Ge2PBr in Pmn21 by rev-vdW-DF2 -> ΔHf -0.28 eV atom⁻¹
YOCl in P4/nmm, neutral Y vacancy, 24-atom cell by SCAN -> net spin magnetization integrated over the cell 3 Bohr magnetons, largest single-site spin moment (m_max) 0.518 Bohr magnetons
ordered In0.5Ga0.25Al0.25N in Pm by PBE -> mean atomic volume 13.4 Å³/atom
zinc-blende CdSe in F-43m, (110) surface, 11.0 Å film by HSEsol -> computed lowest direct band-gap energy E_dir 2.004 eV [experiment: bulk CdSe (sphalerite, F-43m): band gap 1.7 eV (300 K, direct)]
ordered Mg0.5CdZn0.5SO in Amm2, point defect P_S (next to 2 Zn), 1 in 8 by PET-OMat-S (machine-learned potential) -> substitution energy 1.97 eV
MnP-type PRu(100) slab, 11.0 Å film by r2SCAN -> N(E) within ~0.2 eV of EF 0.666 states/eV per atom
AlB2N3(100) slab in Imm2, 6.8 Å film by HSEsol -> electron affinity χ 2.96 eV
ordered Cd0.75Zn0.25Te0.5Se0.5 in Cmm2 by Stillinger-Weber (force field) -> shear modulus (VRH average) 25.11 GPa, VRH-averaged elastic modulus E 64.82 GPa, highest Γ-point phonon frequency of the simulation cell 286.3 cm⁻¹, Cd3ZnSe4–Cd3ZnTe4 mixing energy (P-43m endmembers as reference) 14.93 meV per atom, Poisson's ratio νH in the Hill approximation 0.290, polycrystalline P-wave velocity 3.839 km/s
As3O14PSi2 in P1 by PBEsol -> ΔHf -1.77 eV atom⁻¹
anticotunnite Cs2Se, neutral point defect Vac_Cs (3-fold site), 24-atom cell by r2SCAN -> computed largest Eg near the Fermi energy 2.472 eV, computed HOMO-LUMO energy gap ΔEHL 0.000 eV
Ga2TeSe, sheet by PBEsol (remark: doubtful) -> electron affinity χ 3.84 eV
ZrTi2H3 in Pm, Mo substituting for Ti (site 2 of 2), 1 in 8 by PBE -> unit-cell parameter a 3.740 Å, b-axis lattice constant 4.828 Å, c-axis lattice parameter 7.372 Å, average bond length at the dopant site (4 nearest neighbors) 1.865 Å, relative change in mean atomic volume -2.789 %
Ag4IrPt3 in P-6m2 by PET-OMat-S (machine-learned potential) -> elastic stiffness constant C44 29.16 GPa, highest Γ-point phonon frequency of the simulation cell 201.9 cm⁻¹, IrAg–PtAg mixing energy (P-6m2 endmembers as reference) 20.81 meV per atom, Poisson's ratio νH in the Hill approximation 0.347, polycrystalline P-wave velocity 3.977 km/s, shear sound speed (polycrystalline) 1.924 km/s
W in Im-3m, (110) surface, 6.7 Å film by r2SCAN -> N(E) within ~0.2 eV of EF 0.779 states/eV per atom
HfS6Zr2(11-20) slab in P-3m1, 9.3 Å film by PBE (remark: doubtful: it includes the strain energy of another functional's geometry) -> surface energy per unit area -0.06 J m-2
Al2NP in R3m, point defect C_P, 1 in 7 by PBEsol (remark: doubtful) -> net spin magnetization integrated over the cell 0.261 Bohr magnetons, largest single-site spin moment (m_max) 0.016 Bohr magnetons